Simulation summary

Q: What does r²SCAN give for a N2_i molecule in a-In-Ga-Zn-O at an In:Ga:Zn atomic ratio of 5:1:6 (charge 0, as an N2 molecule, with N bonded to no metal, and N bonded to no metal) (remark: a learned potential made the glass)?
A: The N–N bond length is 1.096 angstrom, the highest harmonic LVM wavenumber of the defect in a rigid host is 2358 cm^-1 and the mean q_Bader of that N is -0.05 e.